First-principles data

PBEsol on r2SCAN+rVV10 geometries gives a free-standing (001) film of 6 cation layers cut from polar orthorhombic (Pca21) ZrO2 (polar axis c, 1×2 cell, with 2 × (OH⁻ added on the positive face and H⁺ added on the negative face), doped with 1 Ta for Zr and 1 N for O per 53 Å² cell, dopants in the outermost cation layer at the polarization's positive face) (remark: not checked against measurements; includes a lasting rearrangement of the host) a Ta solution energy with monoclinic TaON as source and monoclinic ZrO2 as sink of -0.592 eV per Ta.

LDA on r2SCAN+rVV10 geometries predicts that the 6-cation-layer unsupported (101) slab of anatase TiO2 (space group I41/amd) (2×1 cell, bare, doped with 1 Ta for Ti and 1 N for O per 39 Å² cell, dopants in the outermost cation layer) (remark: not checked against measurements) has a solution energy (taking up monoclinic TaON and giving off rutile TiO2) of 0.280 eV per Ta and an E_vac offset change vs. undoped film (dopant-side face − far face) of -0.07 eV.

one-shot HSE06 on r2SCAN+rVV10 orbitals and geometries gives a free-standing HfO2 slab (parent phase: monoclinic P21/c, orientation: (001), cation layers: 6) (2×1 cell, bare, doped with 1 Ta for Hf and 1 N for O per 53 Å² cell, dopants in the outermost cation layer) (remark: not checked against measurements) a Ta solution energy with monoclinic TaON as source and monoclinic HfO2 as sink of -0.100 eV per Ta.